DFT results

| formula | space group | case | method | calculated band gap [eV] |
|---|---|---|---|---|
| C16H11BrO | P1 | - | r2SCAN+rVV10 | 2.33 |
| Ag3LaGa2O6 | C2/m | +1% strain applied along the [100] axis | DFT-HSE06 | 2.24 |